Calculated properties

| formula | space group | case | method | result |
|---|---|---|---|---|
| tetragonal GaAgPd4P | P4/mmm | on the lattice of Pd4CuGaP | r²SCAN | mean distance to the nearest neighbour 2.491 Å; mean distance from the Ag site to its 12 nearest neighbours 2.740 Å |
| tetragonal CuRh2Zr | P4/mmm | - | HSE | elastic Debye temperature 401.0 K |